First-principles data

compound, system, theory, remark, result
reaction AlH3(N(CH3)3)* → AlH3* + N(CH3)3* on Al-terminated θ-CuAl2(001), -, rev-vdW-DF2, this method missed its lab check, "forward barrier E_a,fwd, referenced to the adsorbed reactant 0.82 eV; TS energy vs. gas-phase reactant -0.93 eV"
the reaction MoO2Cl2* → MoO2Cl* + Cl* on Mo(110) precovered with 7.1 NH per nm², 1.12 nm² cell, r2SCAN+rVV10//rev-vdW-DF2, "the same calculation in rev-vdW-DF2 missed its lab check on clean surfaces' barriers; the layer rearranges into a higher form than its reference, and a lower one may exist; an adsorbed state may be short-lived; it may split as it lands; the layer has a lower arrangement that the search missed; the search may have missed a lower arrangement of the layer", "forward barrier E_a,fwd, referenced to the adsorbed reactant 0.27 eV"
*CHCN → *CH + *CN on the Si-terminated (111) facet of NiSi2, -, RPBE//rev-vdW-DF2, -, "forward barrier E_a,fwd, referenced to the adsorbed reactant 1.80 eV"
SiIOCH(CH2N(CH3)2)(CH3)* → SiI* + dmap* on the Ni/Si-terminated NiSi(111) surface, dmap: 1-dimethylamino-2-propoxide, optB88-vdW//rev-vdW-DF2, "the same calculation in rev-vdW-DF2 missed its lab check; close to its periodic image, so may depend on the cell's size; the barrier may be too low, as DFT didn't follow the whole path", "forward barrier E_a,fwd, referenced to the adsorbed reactant 0.12 eV"
dissociation of adsorbed Ti(CH3)Cl into adsorbed Ti(CH3) and adsorbed Cl on the Si-terminated (021) surface of C49-TiSi2 (indexed with a < c < b), -, optB88-vdW//rev-vdW-DF2, the same calculation in rev-vdW-DF2 missed its lab check, "forward barrier E_a,fwd, referenced to the adsorbed reactant 0.81 eV"
reaction CH3CH2CH2* → CH3CHCH2* + H* on Ru/Si-terminated CsCl-type RuSi(110), -, optB88-vdW//rev-vdW-DF2, the same calculation in rev-vdW-DF2 missed its lab check, "forward barrier E_a,fwd, referenced to the adsorbed reactant 0.82 eV"
reaction Ir(EtCp)(chd)* → Ir(chd)* + (EtCp)* on Ir(211), "chd: 1,3-cyclohexadiene", rev-vdW-DF2, this method missed its lab check, "forward barrier E_a,fwd, referenced to the adsorbed reactant 0.11 eV; TS energy vs. gas-phase reactant -4.86 eV"
C2H5(a) → CH3CH(a) + H(a) on CoSi(100)-Co/Si, -, RPBE//rev-vdW-DF2, -, "forward barrier E_a,fwd, referenced to the adsorbed reactant 0.55 eV"
bond scission of adsorbed Ru(C2H5) that gives Ru(CH3CH)* and H* on ruthenium (10-15), -, RPBE//rev-vdW-DF2, -, "forward barrier E_a,fwd, referenced to the adsorbed reactant 0.35 eV"
bond scission of adsorbed CCHCHCHC that gives CCHCCHC* and H* on nickel (111), -, rev-vdW-DF2, this method missed its lab check, "forward barrier E_a,fwd, referenced to the adsorbed reactant 1.23 eV"
the reaction tmm* → CH2C(CH)CH2* + H* on N-terminated ε-TaN(10-11), tmm: trimethylenemethane, r2SCAN+rVV10//rev-vdW-DF2, the same calculation in rev-vdW-DF2 missed its lab check, "forward barrier E_a,fwd, referenced to the adsorbed reactant 0.96 eV"
elementary step cyclo[CH2CHCHCHCHCHCHCH]* → cyclo[CHCHCHCHCHCHCHCH]* + H* on the Cu(111) surface, -, optB88-vdW//rev-vdW-DF2, the same calculation in rev-vdW-DF2 missed its lab check, "forward barrier E_a,fwd, referenced to the adsorbed reactant 0.83 eV"
reaction Ti(N(CH3)2)2Cl2* → Ti(N(CH3)2)Cl2* + N(CH3)2* on Al-terminated Al3Ti(110), -, r2SCAN+rVV10//rev-vdW-DF2, the same calculation in rev-vdW-DF2 missed its lab check, "forward barrier E_a,fwd, referenced to the adsorbed reactant 0.70 eV; TS energy vs. gas-phase reactant -1.60 eV"
dissociation of adsorbed WOCl3 into WCl3* and O* on Si-terminated t-WSi2(112) (tetragonal), -, r2SCAN+rVV10//rev-vdW-DF2, the same calculation in rev-vdW-DF2 missed its lab check; the surface itself rearranges; the saddle has no imaginary mode on a rigid slab; further bonds break past the saddle, "forward barrier E_a,fwd, referenced to the adsorbed reactant 0.14 eV"
reaction Rh(acac)3* → Rh(CH3C(O)CHC(CH2)O)(acac)2* + H* on Rh(111) precovered with 10.2 Si per nm², "1.57 nm² cell, acac: acetylacetonate", RPBE//rev-vdW-DF2, "the barrier may be too high, as the path starts above the reactants' lowest state; the surface itself rearranges; the reactant is unbound in this method, so this means little", "forward barrier E_a,fwd, referenced to the adsorbed reactant 1.78 eV"
reaction Al(CH2CHCH2)(N(CH3)2)2* → Al(CH2CHCH2)(N(CH3)2)* + N(CH3)2* on Al/Rh-terminated RhAl(110), -, optB88-vdW//rev-vdW-DF2, the same calculation in rev-vdW-DF2 missed its lab check, "forward barrier E_a,fwd, referenced to the adsorbed reactant 0.91 eV; TS energy vs. gas-phase reactant -2.37 eV"